Within r2SCAN+rVV10, a C atom (in CH3; bonded to 3 H, and to Ta of the surface) of reacted CH3F (split into CH3 (on Ta) and F (on Ta)) on bare cubic TaN(100), distorted (coverage 0.65 per nm²) (remark: the thin slab distorts; the surface is metastable, as it has a lower form; other products may be lower) is found to have a shortest C–H bond length of 1.09 Å, a longest C-H bond distance of 1.10 Å, a carbon–tantalum bond distance to the surface of 2.19 Å and a perpendicular height above the outermost heavy atom of the adsorbate-free substrate of 1.7 Å. A C atom (in C3H9Si; bonded to 3 H and Si; one of 3 alike) of the adsorbed product of the step SiMe3(NMe2) → SiMe3* + NMe2* on bare Cu(110) slab (coverage 0.93 per nm²) was studied in r2SCAN+rVV10 (remark: the product may have lower forms), where its shortest C–H bond length equals 1.09 Å, its longest C-H bond distance equals 1.10 Å, its interatomic distance between bonded C and Si atoms equals 1.89 Å and its perpendicular height above the outermost heavy atom of the adsorbate-free substrate equals 2.9 Å. Within r2SCAN+rVV10, a C atom (in C8H24N4Ta; bonded to 3 H and N; one of 8 alike) of the adsorbed product of the step N-H* + Ta(NMe2)5 → N-Ta(NMe2)4* + HNMe2 on TiN(111), with a full layer of NH in the places of the next N (coverage 1.08 per nm²) (remark: an idealized termination; the product may have lower forms) is found to have a shortest C–H bond length of 1.09 Å, a longest C-H bond distance of 1.10 Å, an interatomic distance between bonded C and N atoms of 1.45 Å and a perpendicular height above the outermost heavy atom of the adsorbate-free substrate of 3.2 Å. A C atom (in C9H24HfN3; bonded to 3 H and C; one of 3 alike) of the adsorbed product of the step O-H* + Hf(NEtMe)4 → O-Hf(NEtMe)3* + HNEtMe on hydroxylated α-Al2O3(0001), with 15.3 bridging OH per nm² (coverage 0.73 per nm²) was studied in r2SCAN+rVV10 (remark: the product may have lower forms), where its shortest C–H bond length equals 1.09 Å and its longest C-H bond distance equals 1.10 Å.